Simulation summary

crystal; space group; case; method; remark; result
NiSi2; #225; In hopping between interstitial positions; r²SCAN; not checked against measurements; "migration barrier (in all three dimensions) 2.29 eV; solution energy at the highest saddle (against bulk In) 7.62 eV"
W2C; #162; Ge hopping between interstitial positions; r²SCAN; not checked against measurements; "migration barrier (within the (001) plane) 0.83 eV; migration barrier (in all three dimensions) 2.38 eV; solution energy at the highest saddle (against bulk Ge) 6.11 eV"
Au; #225; vacancy-mediated Ir diffusion, on the Au sublattice, in a pair with one Au vacancy; RPBE on r²SCAN geometries; not checked against measurements; "migration barrier (in all three dimensions) 1.45 eV; top of the highest hop in which the guest moves (above the lowest guest-vacancy pair) 1.45 eV; solute-vacancy binding energy (positive if they attract) 0.03 eV"
Ti3SiC2; #194; Fe hopping between interstitial positions; r²SCAN; not checked against measurements; "migration barrier (within the (001) plane) 0.63 eV; upper bound on the migration barrier (in all three dimensions) 6.14 eV; solution energy at the highest saddle (against bulk Fe) 1.69 eV"
diffusion of the interstitial H along the coincidence interface of IrAl(110) with O-terminated α-quartz SiO2(0001); -; 10:6 surface unit cells, twist angle 0°, in-plane strain in SiO2 of 1.4% and -0.6%; GGA-PBEsol; "the same calculation in r2SCAN missed its lab check; an idealized interface"; "migration barrier (along [001]) 1.25 eV; migration barrier (along [1-10]) 0.93 eV; migration barrier in the easiest direction minus the bulk's 0.38 eV; migration barrier in the easiest direction minus the bulk's, plus the segregation energy -2.11 eV"
diffusion of the Si vacancy along the coincidence interface of B20 CoSi(001) with bcc Ta(110); -; coincidence lattice with 6:15 surface cells, θ = 1°, ε(Ta) = 2.7%, -3.2%; r²SCAN; "this method missed its lab check; an idealized interface; the host has moments that may be an artifact; not relaxed in its magnetic state; r2SCAN probably overstates its magnetism; the interface was relaxed in a higher electronic state"; "migration barrier (along [100]) 1.94 eV; migration barrier (along [010]) 2.03 eV; migration barrier in the easiest direction minus the bulk's 0.86 eV; migration barrier in the easiest direction minus the bulk's, plus the segregation energy -0.48 eV"
NbAl3; I4/mmm; Na migration by the vacancy mechanism, on Al's site, paired with a vacancy of Al; PBEsol on r²SCAN geometries; "not checked against measurements; an upper bound; activation energies built on it missed their lab check"; "migration barrier (within the (001) plane) 1.21 eV; upper bound on the migration barrier (in all three dimensions) 1.72 eV; top of the highest hop in which the guest moves (above the lowest guest-vacancy pair) 0.62 eV"
TaB2; #191; Fe hopping between interstitial positions; PBEsol on r²SCAN geometries; not checked against measurements; "migration barrier (within the (001) plane) 2.78 eV; upper bound on the migration barrier (in all three dimensions) 3.13 eV; solution energy at the highest saddle (against bulk Fe) 7.21 eV; energy of the true interstitial above the lowest form, where it takes a host atom's site 2.64 eV; migration barrier as a true interstitial, never resting on a host atom's site 0.14 eV"